[r2SCAN] ordered Hf₀.₅Ti₀.₅Si₀.₅Ge₀.₅ (P2₁/m), (010) slab, film 3.7 angstroms in thickness: density of states within about 0.2 eV of the Fermi energy = 1.027 states/eV per atom
[HISS] NbHf₄C₅ (I4/m), Mo dopant on a Nb site (MoNb), substituted fraction x = 1/4: density of states within about 0.4 eV of the Fermi energy = 0.171 states/eV per atom
[HSE06] GaInBP₃ (Cm), (010) slab, film 7.3 angstroms in thickness: conduction band minimum below the vacuum level = 4.3 eV
[PBEsol] Au₃Na₂RbSb₂ (R3̄m): bulk elastic modulus = 28 GPa